According to r2SCAN+rVV10, tetragonal Si2Ti2W [P4/mbm] has a near-Fermi-level density of states (DOS, window half-width ≈ 0.4 eV) of 0.430 states/eV per atom.